Compound	Symmetry	System	Method	Result
BeZn3Se4	R3m	(11-20) surface, 7.8 Å film	HSE06	E_vac − E_CBM 3.2 eV
NbWSSe3	Pmn21	2D sheet, 4L	r2SCAN+D3(BJ)	cleavage energy E_cl 0.5 J m⁻²
SnGe2Si2C	Cm	-	HSE06	DOS near E_F (about ±0.4 eV) 0.107 states/eV per atom
FrGaP (100)	Immm	t_film = 7.7 Å	r2SCAN	average nearest-neighbour interatomic distance 2.639 angstrom; film thickness (nucleus to nucleus) 6.635 angstrom; minimum nearest-neighbour distance 2.152 angstrom
Hf8C3N2	C2/m	neutral Hf vacancy (next to 2 C and 1 N), 26-atom cell	r2SCAN	DOS near E_F (about ±0.4 eV) 0.356 states/eV per atom
Ni3Zn2B	C2/m	point defect Ga_B, 1 out of 6	HSE06	DOS near E_F (about ±0.4 eV) 0.291 states/eV per atom
Sr2Pd3ZnSi4	P-4m2	As substituting for Si (site 2 of 3), 25% As	r2SCAN	DOS near E_F (about ±0.4 eV) 0.398 states/eV per atom
YNi4Ga6	P-6m2	-	r2SCAN	a-axis lattice constant 6.867 angstrom; lattice constant c 3.896 angstrom